DFT results

TASK predicts that Al2In4Sb3As3 (P-4m2, no. 115) ((001) in-plane biaxial strain of -1.2%) has a theoretical band gap of 0.70 eV.